| formula | case | method | remark | Mo 3d5/2 binding energy (referenced to the Fermi level, calibrated to one measured line) [eV] | binding energy offset of the molybdenum 3d5/2 photoemission peak from the substrate's own peak [eV] |
|---|---|---|---|---|---|
| Mo(110)-(2×1) with 0.5 ML of O in threefold hollow sites | surface Mo atom (bonded to 2 O and 10 Mo, and to N of the adsorbate; 1.0 Å below the adsorbate-free surface's top heavy atom) beside intact adsorbed N2O, adsorbed at a surface density of 0.89 × 10¹⁴ per cm² | PBEsol ΔSCF on r2SCAN+rVV10 geometries | at best metastable, as a reacted form is lower | 228.38 | 0.48 |